According to HSE06, GeSi7 (space group P3m1) has a theoretical smallest direct gap of 1.500 eV.